First-principles data

Calculations on HfZr3Ge4Si4 (space group C222) with DFT-PBE (remark: doubtful: it includes the strain energy of another functional's geometry) yield an alloy formation enthalpy from the F222 parent compounds ZrGeSi and HfGeSi of -0.594 meV/atom.

Calculations on Hf3ZrGe4Si4 (space group C222) with DFT-PBE (remark: doubtful: it includes the strain energy of another functional's geometry) yield an alloy formation enthalpy from the F222 parent compounds ZrGeSi and HfGeSi of -0.956 meV/atom.